Computed values

intermetallic Tb₃Au₃Ga₈(100) slab (Immm, orthorhombic) by DFT (r2SCAN) → electron work function 4.27 eV